Computed values

Pt5MgAs in P4/mmm by r2SCAN -> volume-normalized absorption cross section of a small nanosphere in water (400–700 nm) 11 μm²/μm³, volume-normalized absorption cross section of a small nanosphere in water (700–1350 nm) 2.7 μm²/μm³
AgFr2Br4 in I4/mmm by r2SCAN+rVV10 -> volume-normalized absorption cross section of a small nanosphere in water (400–700 nm) 6.1 μm²/μm³, volume-normalized absorption cross section of a small nanosphere in water (700–1350 nm) 19 μm²/μm³
GaPdHf4 in I422 by r2SCAN -> volume-normalized absorption cross section of a small nanosphere in water (400–700 nm) 18 μm²/μm³, volume-normalized absorption cross section of a small nanosphere in water (700–1350 nm) 4.3 μm²/μm³
Y5MgAu4 in P4/mmm by r2SCAN -> volume-normalized absorption cross section of a small nanosphere in water (400–700 nm) 29 μm²/μm³, volume-normalized absorption cross section of a small nanosphere in water (700–1350 nm) 7.5 μm²/μm³